DFT results

Crystal & System & Functional & Remark & Result \\
\hline
clean rutile SnO$_2$(110) slab & ordered monolayer of the phosphonic acid C12H27O3P (R-PO(OH)2 → RPO3H* + H*, R = dodecyl, H* on a surface anion), coverage 4.66 molecules nm⁻², 2 per surface cell & optB88-vdW on rev-vdW-DF2 geometries & this kind of calculation missed its lab check; sensitive to the slab's thickness; such changes were mostly too negative; not every molecule is bonded to the surface & change in work function on coating (the step in the vacuum level, with no band bending) -2.09 eV \\
lead-doped SiGe (F-43m) with a dopant concentration of 3.7×10²⁰ atoms/cm³ (1.56% of the germanium replaced) & ordered alloy phase, periodic dopants in the neutral charge state, undoped r2SCAN lattice vectors, spin-orbit effects omitted & TASK on r2SCAN geometries & not checked against measurements & energy of the conduction valley at L relative to the band edge (undoped host) 0.541 eV; change on doping in the energy of the conduction valley at L relative to the band edge 0.001 eV \\